Simulation summary

DFT (r2SCAN) gives YSc2Au4Zn intermetallic in R-3m, no. 166 a shear modulus of 16.7 GPa, a Young's modulus of 47.2 GPa and a universal anisotropy index of 11.

r²SCAN+U predicts that bilayer nickelate Ni2La3O6 has a shear modulus of 60.1 GPa, a Young's modulus of 158 GPa, a Poisson ratio of 0.31, a density of 6.76 g/cm³, a hydrostatic bulk modulus of 138 GPa and a universal anisotropy index of 1.5.